{"compound": "NbTa₅C₃Se₆", "space_group": "Cm, #8", "method": "r2SCAN-L", "remark": "doubtful: it includes the strain energy of another functional's geometry", "alloy formation enthalpy from the R3̄m parent compounds Nb₂CSe₂ and Ta₂CSe₂ [meV per atom]": -2.511}